Calculated properties

amorphous HfO2 on monolayer WS2, O atom (bonded to 4 Hf at 2.11 to 2.34 Å; 2.4 Å from the defect's centre; 4.7 Å into the amorphous HfO2 from the interface) at an O vacancy (charge +2; 5.2 Å into the amorphous HfO2 from the interface) in a stack; r2SCAN ΔSCF on HSE06+D3(BJ) geometries (remark: atoms' shifts narrowly missed their lab check; one small model of the interface; includes a wider rearrangement of the stack); defect-induced shift in the O 1s binding energy of the same atom 0.94 eV
Ru(CO)4* → Ru(CO)3* + CO* on Al-terminated RuAl(100) with 7.4 CO nm⁻² preadsorbed, 1.07 nm² cell; harmonic transition-state theory on rev-vdW-DF2 (remark: this method missed its lab check on clean surfaces' barriers; an adsorbed state may be short-lived; may be too fast, as any rise to the separated fragments isn't counted); decadic logarithm of the forward rate coefficient in s⁻¹ at 200 °C 11.5; decadic logarithm of the forward rate coefficient in s⁻¹ at 300 °C 11.7; decadic logarithm of the forward rate coefficient in s⁻¹ at 400 °C 11.9
pristine m-HfO2(-111) surface, band of the symmetric Si-C stretch of CH3 bonded to Si (one mode per cell) at the reacting site after the step SiMe3Cl → SiMe3* + Cl*, 1.3 nm² cell; rev-vdW-DF2 (remark: the product may have lower forms); average bond length for the stretching mode 1.875 angstrom
bare iridium (111) substrate, band of the rock of CH3 bonded to Si (the highest in wavenumber of 3 such; 3 modes per cell) at the reacting site before the step Cl* + SiMe3* → SiMe3Cl (earlier: SiMe3Cl dissociates at its bond to Cl), 1.0 nm² cell; rev-vdW-DF2 (remark: such values missed their lab check in r2SCAN+rVV10); harmonic vibrational frequency (intensity-weighted average) 801 1/cm
gas-phase oxygen transfer Rh(C2H4)2(acac) + N2O → RhO(C2H4)2(acac) + N2, acac: acetylacetonate; ωB97X-D3(BJ); reaction entropy change ΔS at 298 K and a pressure of 1 bar 32.2 J/(mol K); ZPE contribution to the enthalpy of reaction -12.4 kJ/mol
Mo(CO)6/SiH3N(CH3)2 process 5 Mo(CO)6 (gas) + 3 SiH3N(CH3)2 (gas) -> Mo5Si3 (solid) + 3 CH3NCH2 (gas) + 30 CO (gas) + 6 H2 (gas); optB88-vdW//rev-vdW-DF2 (remark: this method missed its lab check, putting depositions too far uphill); reaction energy without zero-point or thermal corrections 26.73 eV; thermodynamic driving force as ΔG of reaction at 200 °C, each gas at 1 bar 3.86 eV; thermodynamic driving force as ΔG of reaction at 300 °C, each gas at 1 bar -0.41 eV; thermodynamic driving force as ΔG of reaction at 400 °C, each gas at 1 bar -4.64 eV
amorphous In-Zn-O with In:Zn = 2:1, In atom (bonded to 5 O; 3.70 Å from the defect) at interstitial H (charge -1; as H on metal; nearest metals In at 1.8 Å, In at 2.0 Å, Zn at 2.9 Å, Zn at 3.1 Å and In at 3.4 Å); HSE06 on r2SCAN geometries (remark: such values missed their lab check, which had only other elements; a learned potential made the glass; usually not the lowest form at this charge); ¹¹⁵In C_Q -318 MHz
chlorine transfer from adsorbed Al(N(CH3)2)Cl to the Al-terminated Ni2Al3(10-11) surface leaving adsorbed Al(N(CH3)2); harmonic transition-state theory on rev-vdW-DF2 (remark: this method missed its lab check on barriers); decadic logarithm of the forward rate coefficient in s⁻¹ at 200 °C 7.9; decadic logarithm of the forward rate coefficient in s⁻¹ at 300 °C 8.7; decadic logarithm of the forward rate coefficient in s⁻¹ at 400 °C 9.3; log10 kb (s⁻¹ per site, unit coverages) at 300 °C 8.8
hydroxylated wz-ZnO(0001) (5.6 μ-OH nm⁻²), Sn atom (in I3Sn; bonded to 3 I, and to 2 O of the surface) of the adsorbed product of the step O-H* + SnI4 → O-SnI3* + HI, coverage 0.92 per nm²; r2SCAN ΔSCF on r2SCAN+rVV10 geometries (remark: not checked against measurements; the slab has an unscreened polarization field; the product may have lower forms; less sure, as electrons probably drifted into a level that the hole pulls down); ΔEB(Sn 3d5/2) relative to Sn bound to 4 I in SnI4(g) -3.48 eV; Sn 3d5/2 core-level shift minus its initial-state part, relative to Sn bonded to 4 I in gas-phase SnI4 -0.96 eV
surface reaction Zn(C2H5)2(ads) → Zn(C2H5)(ads) + C2H5(ads) on Ru(0001) at an initial C2H5 coverage of 4.9 nm⁻², 1.02 nm² cell; rev-vdW-DF2 (remark: this method missed its lab check on clean surfaces' barriers; the layer has a lower arrangement that the search missed; the search may have missed a lower arrangement of the layer; no saddle, as the path falls straight to the products); E_max of the proposed path vs. gas-phase reactant -0.85 eV
gaseous CoHCl2, name: dichlorohydridocobalt; binary-encounter-Bethe (BEB) theory on G0W0 levels//ωB97X-D3(BJ) (remark: not checked against measurements); σ_ion (total, electron impact, 12 eV) 0.0953 Å²; σ_ion (total, electron impact, 15 eV) 1.31 Å²; σ_ion (total, electron impact, 20 eV) 3.59 Å²; σ_ion (total, electron impact, 30 eV) 6.65 Å²; σ_ion (total, electron impact, 50 eV) 9.32 Å²; σ_ion (total, electron impact, 70 eV) 10.0 Å²
amorphous In-Zn oxide (In:Zn = 1:5), O atom (bonded to 4 Zn at 1.89 to 2.02 Å), defect-free, quenched sample 3; HSE06 on r2SCAN geometries (remark: such values missed their lab check; a learned potential made the glass); electric quadrupole coupling constant C_Q of the O-17 nucleus 1.49 MHz